Calculated properties

Crystal  Space group  System  Theory  Result
RuAl2  I4/mmm  Sb substituting for Ru, 1 in 9  PET-OMat-S+D3(BJ) (machine-learned potential)  substitution energy 5.5 eV
Pb8Se5Te3  C2/m, #12  S_Te (site 1 of 2), substitution level 1/9  LDA  computed largest gap near EF 0.508 eV; computed gap between the highest occupied and lowest unoccupied levels 0.508 eV
Sr2Cu2Zn  Immm, #71  (100) facet, thickness t = 6.3 Å  r2SCAN  computed band gap 0.0 eV
In7GaSe8  Cm, #8  -  rVV10  enthalpy of formation -0.5 eV atom⁻¹